Within r2SCAN meta-GGA, HfH2S (space group #160) is found to have an electrons per atom (filled shells, Hf 5d) of 2.9, an electrons per atom (filled shells, H 1s) of 1.1, a band centre from the valence band top (filled shells, H 1s) of -5.81 eV, an electrons per atom (filled shells, S 3p) of 4.6 and a band centre from the valence band top (filled shells, S 3p) of -3.98 eV.
Within r2SCAN meta-GGA, NaSn(CO3)(PO4) (space group #11) is found to have an electrons per atom (filled shells, Sn 5s) of 0.6, a band centre from the valence band top (filled shells, Sn 5s) of -7.89 eV, an electrons per atom (filled shells, Sn 5p) of 0.9, a band centre from the valence band top (filled shells, Sn 5p) of -5.59 eV, an electrons per atom (filled shells, C 2p) of 1.4 and a band centre from the valence band top (filled shells, C 2p) of -5.14 eV.